crystal, space group, system, theory, remark, result
*RuO3(OH) + *H → *RuO3 + *H2O on Ru(10-15), -, -, RPBE//rev-vdW-DF2, "the saddle is only one stage's, and another may be higher; DFT didn't follow the whole path", activation barrier from the separately adsorbed reactants 1.08 eV
the reaction CH2CHCHCH2O* + O* → CH2CHCHCHO* + OH* on Rh(211), -, -, r2SCAN+rVV10//rev-vdW-DF2, the same calculation in rev-vdW-DF2 missed its lab check; the slab's lower magnetic state isn't used, activation barrier from the separately adsorbed reactants 1.35 eV
"Pca2₁ ZrO2 with 3.12% Mg on cation sites, compensated by vacancies on 1.56% of O sites", -, "clamped to the polar phase's (111) plane at 0% biaxial strain, in its own lowest orientation, one quasi-random Zr31MgO63 cell", HSE06 on r2SCAN+rVV10 geometries, not checked against measurements, energy relative to the polar Pca21 film 0.0 meV per formula unit
free pair of neutral hafnium and gold atoms, -, "lowest electronic state found, relative to the separate atoms", scalar-relativistic r2SCAN, not checked against measurements, interaction energy (0.45 Å apart) 7521.2 eV; interaction energy (0.5 Å apart) 5292.0 eV; interaction energy (0.6 Å apart) 2677.0 eV; interaction energy (0.7 Å apart) 1462.9 eV; interaction energy (0.8 Å apart) 835.5 eV; interaction energy (0.9 Å apart) 491.5 eV
bare monoclinic HfO2(-111), -, "reaction HfCp(NMe2)3 → Hf(C5H5)(NMe2)2* + NMe2* (dissociative adsorption), 1.31 nm² cell", r2SCAN+rVV10, this method missed its lab check on barriers; a higher saddle may lie on the way; the saddle covers only a later part of the step; the saddle may be that of another motion, transition-state energy (relative to the separated reactants) -2.03 eV; reverse barrier 0.91 eV
reaction Ir(Cp)* + H* → Ir* + CpH* on Ir(211), -, -, RPBE//rev-vdW-DF2, the saddle is mainly another motion than the bond's breaking, activation barrier from the separately adsorbed reactants 1.61 eV
a-InGaZnO4 cooled at a rate of 270 × 10¹² K/s, -, "Ga atom (neighbours O at 1.82, 1.83, 1.89 and 1.90 Å; nearest metal Ga at 2.81 Å), defect-free, quenched sample 6", HSE06 ΔSCF on r2SCAN geometries, not checked against measurements; a learned potential made the glass, core-level Ga 2p binding-energy shift (relative to its element's mean in the defect-free film) -0.02 eV
surface Si vacancy on Si/Ti-terminated TiSi(001) (FeB structure), -, "ideal cut, lowest-energy termination", PBEsol + transition-state theory with r2SCAN vibrations, the same calculation in r2SCAN missed its lab check on pure metals' adatoms; this ideal face wouldn't be stable in equilibrium, "log10 of the defect's own diffusion coefficient in cm²/s at 300 °C (along [010]) -21.0; log10 of the surface mass-transport diffusivity δD in cm³/s at 100 °C (along [010], stoichiometric crystal) -59.0; log10 of the surface mass-transport diffusivity δD in cm³/s at 300 °C (along [010], stoichiometric crystal) -41.4; log10 of the surface mass-transport diffusivity δD in cm³/s at 400 °C (along [010], stoichiometric crystal) -36.5"
an isolated pair of neutral Y and I atoms, -, lowest electronic state found, scalar-relativistic r2SCAN, -, energy of the next electron configuration found above the lowest (1.3 Å apart) 0.12 eV; energy of the next electron configuration found above the lowest (1.4 Å apart) 0.11 eV; energy of the next electron configuration found above the lowest (1.5 Å apart) 0.06 eV; energy of the next electron configuration found above the lowest (1.6 Å apart) 0.35 eV; energy of the next electron configuration found above the lowest (1.8 Å apart) 0.19 eV; energy of the next electron configuration found above the lowest (2 Å apart) 0.29 eV
alpha-Al2O3, R-3c, "Co on Al's site, neutral, 1e20 defects/cm³, averaged over directions", PBEsol (partly with r2SCAN force constants) + T-matrix and Boltzmann transport, the same calculation in r2SCAN missed its lab check, lattice thermal conductivity at 300 K (free paths limited by boundaries to 20 nm) 12.0 W/(m K); lattice thermal conductivity at 300 K (free paths limited by boundaries to 100 nm) 19.7 W/(m K); lattice thermal conductivity at 300 K (free paths limited by boundaries to 1000 nm) 28.8 W/(m K)
"GaN in the flat-layer P6_3/mmc-type hexagonal structure (planarity imposed), with Zn on 8.33% and Hf on 8.33% of cation sites", -, "stress-free, one quasi-random Ga40Zn4Hf4N48 cell", GGA-PBEsol, not checked against measurements, lattice constant a 3.347 Å; lattice constant c 4.723 Å
reaction 2 CoCp(CO)2(g) + 5 Al(CH3)3(g) + 15/2 H2(g) → Co2Al5(s) + 2 CH3CHCH2(g) + 2 C2H4(g) + 4 CO(g) + 10 CH3(g) + 5 CH4(g), -, -, ωB97M-V with measured sublimation enthalpies and rev-vdW-DF2's formation energy of the solid, this method missed its lab check, reaction enthalpy at 298 K 10.10 eV
reaction GeHF2(g) + e⁻ → GeHF⁻(g) + F(g), -, -, B2GP-PLYP-D3(BJ)//ωB97X-D3(BJ), not checked against measurements, thermochemical threshold energy at 0 K 2.95 eV
bare W(110), -, "reaction SiMe3Cl → SiC3H9* + Cl* (SiMe3Cl = chlorotrimethylsilane), 1.13 nm² cell", optB88-vdW//r2SCAN+rVV10, not checked against measurements, "reaction energy (from the separated reactants to the adsorbed products, with the surface annealed) -1.98 eV"
V, Im-3m, "C migration by the interstitial mechanism, at the highest saddle for diffusion in three dimensions, C next to 8 V", r²SCAN, "run without spin, though r2SCAN would give the crystal moments; rough, from a coarse k-mesh", relaxation volume 7.2 Å³
"Si(100)(2×1)-F, one F atop each dimer atom", -, "etch step (*Si)2(*SiF)Si• + C2F6(g) → (*Si)2(*SiF)SiF + CF3(CF2)(g) (the dangling bond taking F from C2F6), 1.18 nm² cell", r2SCAN+rVV10, not checked against measurements, "adsorption energy before reaction (negative if bound) -0.34 eV; reaction energy (from the separated reactants to the separated products) -0.38 eV; reaction energy (from the separated reactants to the adsorbed products, before desorption) -0.70 eV; desorption energy of the gaseous product 0.32 eV"
amorphous In-Ga-Zn oxide (In:Ga:Zn = 10:1:1), -, "H atom (of a hydroxyl; nearest O at 0.967 and 2.25 Å; its O has In at 2.24 Å (which has 6 O), In at 2.40 Å (6 O), In at 2.44 Å (6 O)) at an O vacancy holding two H (charge +2; as one H on metal and a hydroxyl; the missing O was bonded to 4 In; nearest metals In at 2.1 Å, In at 2.2 Å, In at 2.3 Å, In at 2.3 Å and In at 3.4 Å)", LAK on r2SCAN geometries, "such values missed their lab check, which had only other elements; a learned potential made the glass", quadrupole coupling C_Q of ²H 0.301 MHz; field-gradient asymmetry η 0.05
"Mo(110), with half a layer of O in threefold hollows (2×1) versus amorphous SiO2 with 4.1 OH per nm²", -, "initial uptake of RuO4 with no inhibitor, precursor at 10 Pa", transition-state theory on r2SCAN+rVV10 (no better than guessing on published processes), "this method missed its lab check on sticking probabilities; first steps on ideal surfaces, not a film's selectivity; one patch of a glass that a learned potential made; the limits are for a further step that takes 1 s or no time; the slab has a lower form; this approach missed its lab check on selectivity; uptake on O-covered Mo may be too high", lower limit of log10 of the uptake rate on O-covered Mo over that on SiO2 (150 °C) 11.3; lower limit of log10 of the uptake rate on O-covered Mo over that on SiO2 (250 °C) 10.0; lower limit of log10 of the uptake rate on O-covered Mo over that on SiO2 (350 °C) 9.1; upper limit of log10 of the uptake rate on O-covered Mo over that on SiO2 (150 °C) 23.4; upper limit of log10 of the uptake rate on O-covered Mo over that on SiO2 (250 °C) 22.0; upper limit of log10 of the uptake rate on O-covered Mo over that on SiO2 (350 °C) 21.1
a-InGaZnO (In:Ga:Zn = 4:2:3), -, "Zn atom (neighbours O at 1.92, 1.94 and 1.96 Å; H at 1.70 Å; nearest metal Ga at 2.95 Å; 1.7 Å from the defect) at an O vacancy holding one H (charge -1; as H on metal; the missing O was bonded to 2 In and 1 Zn; nearest metals In at 1.7 Å, In at 2.1 Å, Zn at 2.1 Å, In at 3.4 Å and In at 3.5 Å)", LAK ΔSCF on r2SCAN geometries, "not checked against measurements; a learned potential made the glass; metals trap two of the electrons, and in HSE06 such forms are almost never as stable as charge +1; without the cell's charged background, about 0.2 eV higher per unit of positive charge", core-level Zn 2p binding-energy shift (relative to its element's mean in the defect-free film) -0.33 eV
a-InGaZnO (In:Ga:Zn = 3:2:1), -, "Ga atom (neighbours O at 1.80, 1.89 and 1.90 Å; nearest metal Zn at 2.66 Å; 1.83 Å from the defect) with the most spin in its sphere at an O vacancy holding one H (charge 0; as H on metal; the missing O was bonded to 1 Ga and 3 Zn; nearest metals Zn at 1.7 Å, Ga at 1.8 Å, Zn at 2.0 Å, In at 3.2 Å and Ga at 3.5 Å)", r²SCAN, not checked against measurements; a learned potential made the glass; this method's Ga and In couplings were 30 to 70% too small in two measured radicals; the isotropic part lacks core polarization; this form is never the stable one in HSE06, isotropic ⁶⁹Ga hyperfine coupling 1606 MHz; principal ⁶⁹Ga hyperfine value (smallest in size) 1530 MHz; principal ⁶⁹Ga hyperfine value (middle in size) 1535 MHz; principal ⁶⁹Ga hyperfine value (largest in size) 1752 MHz
InP(110) (clean surface), -, "reaction AsH2C(CH3)3(g) → AsHC(CH3)3* + H* (dissociative adsorption; AsHC(CH3)3 goes to the In atom and H to the P atom) at two bonded surface atoms (bare In and bare P), 1.47 nm² cell", r2SCAN+rVV10, not checked against measurements, adsorption energy before reaction (negative if bound) -1.01 eV; reaction energy (from the separated reactants to the product) -1.14 eV
In-Zn-O in the amorphous phase (In:Zn at. ratio 1:3), -, "In atom (bonded to 6 O; 3.77 Å from the defect) at an O vacancy (charge 0; the missing O was bonded to 1 In and 3 Zn; nearest metals Zn at 1.7 Å, In at 1.9 Å, Zn at 2.1 Å, Zn at 2.4 Å and Zn at 3.2 Å)", LAK on r2SCAN geometries, "such values missed their lab check, which had only other elements; a learned potential made the glass; it may ionize in a larger cell", quadrupole coupling C_Q of ¹¹⁵In -116 MHz
self-trapped holes (a peroxide at charge +2) in amorphous In2O3, -, "on atoms within a few Å of an O site at the top of the valence band, originally bonded to In at 2.03 Å, In at 2.07 Å, In at 2.07 Å", HSE06 (relaxed in HSE06), "a learned potential made the glass; not checked against measurements, and a related check on crystals missed; one site in one model", transition level below conduction band (+2/0) 1.06 eV; transition level below conduction band (+2/+1) 0.62 eV; transition level below conduction band (+1/0) 1.51 eV; transition level above valence band (+2/0) 1.04 eV; transition level above valence band (+2/+1) 1.48 eV; transition level above valence band (+1/0) 0.60 eV
"AlMeCl2 adsorbed on hydroxylated anatase TiO2(001), with 4.7 terminal OH per nm²", -, "coverage 0.78 per nm², intact", r2SCAN+rVV10, the real surface's reconstruction is left out, deformation energy of the surface 0.49 eV; deformation energy of the adsorbate 0.52 eV; interaction energy of the deformed adsorbate and surface -2.92 eV; nonlocal dispersion term of the adsorption energy -0.27 eV